First-principles data

DFT-LDA predicts that the cubic ScIrCoGa (110) surface [F-43m] (10.7 Å thick) has a density of states within about 0.2 eV of the Fermi level of 0.669 states/eV per atom and a largest spin moment on one atom of 0.092 μB.
r2SCAN+rVV10 predicts that hexagonal Y2Ni3Cu [P6_3/mmc] has a density of states within about 0.4 eV of the Fermi level of 0.573 states/eV per atom.
vdW-DF2 gives Fe substituting for Ni in NbNiB [P-62m] (1 in 9) a density of states within about 0.4 eV of the Fermi level of 0.606 states/eV per atom, a spin polarisation near the Fermi level of 3.18 %, a net spin moment of the cell of 1.413 μB and a largest spin moment on one atom of 1.345 μB.
r²SCAN gives trigonal Hf6N2O [P-31m] a lattice constant a of 5.574 Å and a lattice constant c of 5.112 Å.
GGA-PBEsol predicts that the trigonal Ac2S2Te (10-11) surface [P-3m1] (11.1 Å thick) has an ionization potential of 2.87 eV.
r2SCAN+rVV10 predicts that monoclinic YGaI4 [C2/m] has a volume of 39.9 Å³ per atom.
GGA-PBEsol gives the tetragonal TiRuPtAl (110) surface [P4mm] (8.9 Å thick) a density of states within about 0.2 eV of the Fermi level of 0.341 states/eV per atom.
optB86b-vdW gives monoclinic ScIn2Ga2N5 [Cm] a mean electron mass of 0.19 electron masses.
r²SCAN predicts that a neutral missing Ag atom in rhombohedral Ag2Al3 [R-3m] (35-atom host supercell, Al-rich regime) has a defect formation energy of 0.60 eV.
HISS+SOC gives a (100)-cut slab of SrPdAuAs2 (~9 Å thick, indexed on the ordered crystal's axes, outermost Au replaced by Cu) a calculated band gap of 0.00 eV.
GGA-PBEsol gives the cubic PbF3 (001) surface [Fm-3m] (18.0 Å thick) a calculated band gap of 1.88 eV.
MS0 predicts that a (110)-cut slab of ordered In0.5Ga0.5As (thickness ~8 Å, Sb replacing the outermost As atoms) has an ionization potential of 4.50 eV.
GGA-PBEsol predicts that a vanadium-on-Ga substitution in chalcopyrite CuGaTe2 (1-in-10 replacement) has a net spin moment of the cell of 2 μB and a largest spin moment on one atom of 1.968 μB.
HSE gives a neutral missing Al atom (site 1 of 2) in orthorhombic Nb12MoAl3 [Pmmm] (pure-element reservoirs, 32-atom supercell) (remark: doubtful: it includes the strain energy of another functional's geometry) a defect formation energy of 4.57 eV.
r2SCAN+D3(BJ) gives CdZn4SeTe4 [Imm2] a calculated smallest direct gap of 1.601 eV.
LDA (VWN) predicts that monoclinic ordered Ge0.75Si0.25O2 [P2/m] has a calculated band gap of 2.35 eV.
GGA-PBEsol predicts that a (110) film of Hf3SiN (about 10 Å thick (on the ordered crystal's own axes), with Ti for the outermost Hf) has a net moment of 0.02 μB per atom.
SOGGA predicts that a neutral Co-on-Pt antisite (5-fold site) in Ca2CoPt3Si4 [P-4m2] (30-atom cell, from the pure elements) (remark: doubtful: it includes the strain energy of another functional's geometry) has a defect formation energy of 1.12 eV.
r²SCAN predicts that monoclinic Cu4Sn3SiP8 [C2] has a density of 4.569 g/cm³, a mean distance to the nearest neighbour of 2.308 Å, a lattice constant a of 7.687 Å, a lattice constant b of 10.90 Å, a lattice constant c of 7.690 Å and a β of the conventional cell of 90.41 °.
sX-LDA predicts that monoclinic VAlO3 [P2_1/m] (remark: not the ground state) has a largest spin moment on one atom of 1.976 μB.
OFR2 predicts that a neutral missing P atom in hexagonal Sc7P3 [P6_3mc] (40-atom host supercell, Sc-rich regime) (remark: doubtful: it includes the strain energy of another functional's geometry) has a defect formation energy of 0.75 eV.
r²SCAN gives a neutral B interstitial in Mg4Zn3 [R-3] (28-atom cell) a largest shift of a host atom of 0.541 Å.
RS-DDH gives orthorhombic Fr4AuBr3 [Cmmm] a calculated widest gap near the Fermi level of 4.874 eV and a calculated gap between filled and empty levels of 4.874 eV.
HSE gives the orthorhombic In3AsSSe2 (100) surface [Pmn2_1] (4.1 Å thick) a calculated smallest direct gap of 2.837 eV.